Calculated properties

Mn2CuSn [Ama2], (100) surface, 6.4 Å film by DFT-LDA -> E_vac − E_F 4.56 eV
ZnSiSb2 [#160], (11-20)-oriented surface, 8.5 Å film by DFT (PBEsol) -> E_vac − E_F 4.59 eV
RuRh [#166], (11-20)-oriented surface, 4.0 Å film by DFT (PBE) -> E_vac − E_F 4.45 eV
RuCuAl4 [#129], (100)-oriented surface, 10.3 Å film by WC -> E_vac − E_F 4.25 eV
CoNiSi4 [#59], (100)-oriented surface, 3.8 Å film by DFT-LDA -> E_vac − E_F 4.84 eV
MgW [#65], (100)-oriented surface, 10.1 Å film by DFT-LDA -> E_vac − E_F 3.25 eV
TaWN2 [#156], (11-20)-oriented surface, 9.1 Å film by DFT (PBEsol) -> E_vac − E_F 4.25 eV
ordered Zr0.5Ti0.5N [#123], (110)-oriented surface, 8.9 Å film by DFT (PBEsol) -> E_vac − E_F 2.48 eV
TiAl3-type NbGa3, (100)-oriented surface, 3.8 Å film by WC -> E_vac − E_F 3.83 eV
FeSi-type AuBe, (001)-oriented surface, 4.7 Å film by DFT (PBE) -> E_vac − E_F 3.87 eV
RhCuAl2 [#123], (110)-oriented surface, 6.3 Å film by RPBE -> E_vac − E_F 4.43 eV
FeNiCl4 [#12], free-standing 2D crystal, 1 layer by DFT-LDA -> E_vac − E_F 5.92 eV
FeCoSeTe [#25], free-standing 2D crystal, 1 layer by DFT-LDA (remark: doubtful) -> E_vac − E_F 3.88 eV
CaC2-type LaC2, (001)-oriented surface, 13.1 Å film by PBE+D3 -> E_vac − E_F 3.95 eV
epsilon-Ag3Sn, (100)-oriented surface, 9.6 Å film by DFT (PBEsol) -> E_vac − E_F 4.50 eV
PtPdGeSi [#31], (100)-oriented surface, 7.2 Å film by optB86b-vdW -> E_vac − E_F 4.83 eV
YMoSe3 [#156], free-standing 2D crystal, 1 layer by PBE+D3(BJ) (remark: doubtful) -> E_vac − E_F 5.92 eV
ordered W0.75Mo0.25 [#71], (010)-oriented surface, 8.9 Å film by r2SCAN meta-GGA -> E_vac − E_F 4.83 eV
TaSnSe4 [P2/m], sheet, 1 layer by r2SCAN meta-GGA -> E_vac − E_F 5.35 eV
MoSi2, (001) slab, about 8 Å thick, with As for the outermost Si by DFT (PBE) -> E_vac − E_F 4.68 eV
L10 CoPt [#123], (110)-oriented surface, 3.8 Å film by DFT (PBEsol) -> E_vac − E_F 5.26 eV
rock-salt PbSe [#225], (110)-oriented surface, 6.6 Å film by DFT (PBEsol) -> E_vac − E_F 4.47 eV
Fe2CoPd [#123], (110)-oriented surface, 5.8 Å film by DFT (PBE) -> E_vac − E_F 4.70 eV
Co [Fm-3m], (111) surface, 15.9 Å film by r2SCAN meta-GGA (remark: doubtful) -> E_vac − E_F 5.22 eV [measured: Co (fcc, Fm-3m): work function 5 eV]